Calculations on an O atom (bonded to 1 In, 1 Ga and 1 Zn; to 2 In, 1 Ga and 1 Zn without the defect; 3.10 Å from the defect) at an O vacancy (charge +2; the missing O was bonded to 1 In, 1 Ga and 1 Zn; nearest metals Zn at 2.1 Å, In at 2.5 Å, Ga at 3.0 Å, Ga at 3.1 Å and Ga at 3.5 Å) in InGaZnO4 (amorphous, quench rate = 270 K/ps) with r2SCAN (remark: such values missed their lab check; a learned potential made the glass) yield a quadrupole coupling C_Q of ¹⁷O of 5.88 MHz and a field-gradient asymmetry η of 0.13.
Calculations on an O atom (bonded to 1 In, 1 Ga and 2 Zn at 1.88 to 2.48 Å) in non-crystalline In–Ga–Zn oxide with [In]:[Ga]:[Zn] = 2:1:1 (pristine structure from quench run 1) with LAK on r2SCAN geometries (remark: such values missed their lab check; a learned potential made the glass) yield a quadrupole coupling C_Q of ¹⁷O of 4.20 MHz.